First-principles data

compound & symmetry & functional & theoretical band gap [eV] \\
\hline
CeGd4N5 & I4/m & HSE & 0.00 \\